revTPSS run on CrB4 [No. 71], +1.6% [100] uniaxial strain, lateral dimensions fixed finished: computed band gap E_g = 0.00 eV